Crystal  Space group  Functional  Remark  Volume [Å³ per atom]
MnCo4Ni4  I4/mmm, no. 139  DFT (PBEsol)  -  10.6
CsICl6  R-3m, no. 166  DFT-LDA  -  28.7
Ti3Mo  Imma  EAM (force field)  doubtful  17.1
α-OsP4  P21/c, no. 14  HSE06 hybrid DFT  -  15.3
SiSO  I212121, no. 24  revTPSS  -  18.7
ordered PbSe0.5Te0.5  R3m, no. 160  r2SCAN meta-GGA  -  33.6
MgCu2Se2  R-3m, no. 166  MACE-MPA-0 (machine-learned potential)  -  18.4
ordered Rb2Al0.5InGa0.5As2O  P1, no. 1  r2SCAN meta-GGA  -  26.1
ordered Sr0.5Ca1.5GeS4  C2, no. 5  r2SCAN meta-GGA  -  25.7
ordered Zn0.75Cd0.25Se2  R-3, no. 148  DFT-LDA  -  20.7
Ba5Se2S2Te  Cm  r2SCAN meta-GGA  -  36.7
Pd6Cu6InSn2  C2/m  DFT (PBEsol)  -  14.5